First-principles data

Calculations on one Ne atom on free-standing monolayer 1H-WS2 with one S vacancy in the upper face (at the transition state for passing through) with RPBE-D3(0) on r²SCAN+rVV10 geometries yield a net magnetic moment of 0.00 μB.
Calculations on Ni on Te's site in free-standing monolayer 2H-MoTe2 with HSE (remark: such sites, shapes and spins missed their lab check) yield a total spin magnetisation (q = +1) of 1 μB, a shortest Ni–Mo interatomic distance at charge +1 of 2.61 Å, a net atomic charge of Ni from Bader analysis, charge state +1 of 0.04 e, a shortest Ni–Mo interatomic distance at charge 0 of 2.55 Å, a net atomic charge of Ni from Bader analysis, charge state 0 of 0.02 e and a total spin magnetisation (q = -1) of 3 μB.
With HSE, we obtain for an O vacancy with added N near the interface of amorphous Al2O3 on amorphous InGaZnO4 (2.4 Å into the amorphous InGaZnO4 from interface 1) (remark: one site in one model) a total spin magnetisation in charge state +2 of 1 μB, a shortest bond length of the N atom, to O, charge state +2 of 1.346 Å, an IAO-based partial atomic charge on N at total charge +2 of -0.40 e and a largest atomic Hirshfeld spin population, on N, charge state +2 of 0.65 μB.
Calculations on O vacancy in the vicinity of the a-InGaZn4O7/a-Al2O3 interface (1.0 Å deep in the a-InGaZn4O7 layer measured from interface 1, bonded to 1 Al, 2 Ga and 1 Zn) with HSE (remark: one site in one model) yield a total spin magnetisation in charge state +1 of 1 μB, a shortest Ga-Ga distance across the vacancy in charge state +1 of 4.19 Å and a largest atomic Hirshfeld spin population, on Ga, charge state +1 of 0.44 μB.
Calculations on Ta substituting for Zr in free-standing monolayer 1T-ZrSe2 with HSE (remark: such sites, shapes and spins missed their lab check) yield a total spin magnetisation (q = +1) of 0.0 μB, a shortest Ta–Se interatomic distance at charge +1 of 2.56 Å, a net atomic charge of Ta from Bader analysis, charge state +1 of 2.05 e, a total spin magnetisation (q = 0) of 1 μB, a shortest Ta–Se interatomic distance at charge 0 of 2.61 Å and a net atomic charge of Ta from Bader analysis, charge state 0 of 1.92 e.
Calculations on one oxygen atom on free-standing single-layer hexagonal BN containing a single nitrogen vacancy (the relaxed defect's two sides differ, and one is called the upper, where it lands from below) with rev-vdW-DF2 on r²SCAN+rVV10 geometries yield a net magnetic moment of 1 μB.
Calculations on an N vacancy near the interface of pseudomorphic Al0.25Ga0.75N on GaN(0001) (0.9 Å deep in GaN from interface 2, the N-polar (000-1) face of GaN in contact with Al0.25Ga0.75N, coordinated by 1 Al and 3 Ga) with HSE (remark: one site in one model) yield a total spin magnetisation in charge state +1 of 0.00 μB and a shortest Ga-Ga distance across the vacancy in charge state +1 of 3.17 Å.
With HSE, we obtain for substitutional defect Mg_Ga in an unsupported GaS sheet one monolayer thick (remark: such sites, shapes and spins missed their lab check) a total spin magnetisation (q = +1) of 0.0 μB, a shortest Mg–S interatomic distance at charge +1 of 2.33 Å, a net atomic charge of Mg from Bader analysis, charge state +1 of 1.65 e, a total spin magnetisation (q = 0) of 1 μB, a shortest Mg–S interatomic distance at charge 0 of 2.38 Å and a net atomic charge of Mg from Bader analysis, charge state 0 of 1.61 e.
Calculations on hydrogen interstitial near the interface between monoclinic HfO2(001) and amorphous SiO2 (0.6 Å into the monoclinic HfO2 from interface 2, bonded to 1 O at charge +2, bonded to 1 Hf + 1 Si at charge -1) with HSE (remark: one site in one model) yield a total spin magnetisation in charge state +2 of 1 μB, a shortest bond length of the H atom, to O, charge state +2 of 0.981 Å, an IAO-based partial atomic charge on H at total charge +2 of 0.41 e and a largest atomic Hirshfeld spin population, on O, charge state +2 of 0.86 μB.
Calculations on an O vacancy near the interface of Si4O5N2 on Si(001) (4.3 Å into the amorphous Si4O5N2 from interface 1, at a site bonded to 2 Si) with HSE (remark: one site in one model) yield a total spin magnetisation in charge state +1 of 1 μB, a shortest Si-Si distance across the vacancy in charge state +1 of 4.02 Å and a largest atomic Hirshfeld spin population, on Si, charge state +1 of 0.62 μB.
Calculations on an O vacancy with added 2 H near the interface of amorphous HfO2 on amorphous InGaZn4O7 (5.4 Å into the amorphous HfO2 from interface 1) with HSE (remark: one site in one model; the passivant doesn't stay bonded at the defect; the defect moves or rebonds away from this site) yield a total spin magnetisation in charge state +4 of 0.00 μB.
With r²SCAN+rVV10, we obtain for one P atom on free-standing monolayer h-BN with a single B vacancy (at the transition state for passing through) a net magnetic moment of 0.00 μB.
With HSE, we obtain for an adatom of Na on free-standing monolayer InSe (remark: such sites, shapes and spins missed their lab check) a total spin magnetisation (q = +1) of 0.0 μB, a shortest Na–Se interatomic distance at charge +1 of 2.96 Å, a Na atom height h relative to the outer atomic plane of the sheet at charge +1 of 1.84 Å, a net atomic charge of Na from Bader analysis, charge state +1 of 0.90 e, a total spin magnetisation (q = -1) of 0.0 μB and a shortest Na–Se interatomic distance at charge -1 of 2.79 Å.
Calculations on extra H atom at an interstitial site near the amorphous HfO2/amorphous Al2O3 interface (depth of 4.5 Å in amorphous HfO2 from interface 2, 1 O neighbor(s) in charge state +1, 2 Hf neighbor(s) in charge state -1) with HSE (remark: one site in one model) yield a total spin magnetisation in charge state +1 of 0.00 μB, a shortest bond length of the H atom, to O, charge state +1 of 0.999 Å and an IAO-based partial atomic charge on H at total charge +1 of 0.37 e.
With HSE, we obtain for O vacancy decorated with 2 H atoms near the amorphous SiO2/amorphous InGaZnO4 interface (depth in a-SiO2 = 1.6 Å, relative to interface 1) (remark: one site in one model) a total spin magnetisation in charge state 0 of 0.00 μB.
Calculations on H-adatom-decorated Nb_Mo in isolated 1L 2H-MoSe2 with HSE (remark: the same atoms are lower as another defect; such sites, shapes and spins missed their lab check) yield a total spin magnetisation (q = 0) of 0.0 μB, a shortest Nb–H interatomic distance at charge 0 of 1.91 Å, a net atomic charge of Nb from Bader analysis, charge state 0 of 1.46 e, a shortest H–Se interatomic distance at charge 0 of 1.64 Å, a net atomic charge of H from Bader analysis, charge state 0 of -0.07 e and a total spin magnetisation (q = -1) of 1 μB.
With r²SCAN+rVV10, we obtain for a single Cl atom on a pristine freestanding h-BN monolayer (permeation TS) (remark: bonds of the sheet break open) a net magnetic moment of 1 μB.
With HSE, we obtain for Zr on W's site beside O on Se's site in free-standing monolayer 2H-WSe2 (remark: the spin is unsure; may be a broken-symmetry spin state; such sites, shapes and spins missed their lab check) a total spin magnetisation (q = 0) of 0.0 μB.
With HSE, we obtain for an N dangling bond (backed by two Si) near the interface of nitrided SiO2 on Si0.75Ge0.25(110) strained to Si (in the Si0.75Ge0.25, 0.2 Å away from interface 2) (remark: one site in one model; the defect moves or rebonds away from this site) a total spin magnetisation in charge state 0 of 1 μB, a shortest bond length of the N atom, to Si, charge state 0 of 1.723 Å, an IAO-based partial atomic charge on N at total charge 0 of -1.07 e and a largest atomic Hirshfeld spin population, on Si, charge state 0 of 0.50 μB.
With HSE, we obtain for interstitial H near the interface of HfO2/SiO2 on Si(110) (0.1 Å into the amorphous SiO2 from interface 3, the second interface of SiO2 with HfO2, bonded to 1 O at charge +1, bonded to 2 Hf at charge -1) (remark: one site in one model) a total spin magnetisation in charge state 0 of 1 μB, an IAO-based partial atomic charge on H at total charge 0 of 0.02 e and a largest atomic Hirshfeld spin population, on H, charge state 0 of 0.65 μB.
With HSE, we obtain for an O vacancy with added 2 H near the interface of SiO2 on the polar faces of 4H-SiC (0.9 Å into a-SiO2 from interface 1, SiO2/4H-SiC(0001) (Si face)) (remark: one site in one model; the passivant doesn't stay bonded at the defect) a total spin magnetisation in charge state +2 of 0.00 μB.
Calculations on interstitial Co inside the layer in free-standing monolayer 1T-SnS2 with HSE (remark: the same atoms are lower as another defect; such sites, shapes and spins missed their lab check) yield a total spin magnetisation (q = +2) of 3 μB, a shortest Co–S interatomic distance at charge +2 of 2.25 Å, a net atomic charge of Co from Bader analysis, charge state +2 of 0.97 e, a total spin magnetisation (q = 0) of 1 μB, a shortest Co–S interatomic distance at charge 0 of 2.23 Å and a net atomic charge of Co from Bader analysis, charge state 0 of 0.47 e.
With HSE, we obtain for O2 group replacing one Se atom in a suspended 1T-SnSe2 monolayer (remark: such sites, shapes and spins missed their lab check) a total spin magnetisation (q = +2) of 0.0 μB, a total spin magnetisation (q = +1) of 1 μB and a total spin magnetisation (q = 0) of 0.0 μB.
With HSE, we obtain for substitutional As on the S site in freestanding 2H-WS2 monolayer (remark: the spin is unsure; such sites, shapes and spins missed their lab check) a total spin magnetisation (q = +1) of 2 μB.